Calculated properties

Formula, Space group, System, Theory, Result
Ag13 Ge17 Ni48(0001) surface, #143, slab: large, RPBE, ΔE_CH3* (RPBE) 1.04 eV
CsNb16C8P4Se8, P-6m2, -, DFT-r2SCAN, B0 59 GPa